r2SCAN+rVV10 gives neutral interstitial H (H_i) in BaOsCoO6 (P312, no. 149) (calculated in a cell of 27 atoms) a total spin magnetic moment of the cell of 4 μ_B and a maximum local spin moment of 0.907 μ_B.
DFT-PBEsol gives Ti substituting for V in MgCuVO4 (Cmcm) (1 in 6) a total spin magnetic moment of the cell of 1 μ_B and a maximum local spin moment of 0.181 μ_B.